DFT results

Formula	Symmetry	Theory	Energy of mixing from ZnO and MgO in the F-43m structure [meV/atom]
MgZnO2	P-4m2, #115	r²SCAN	-11.73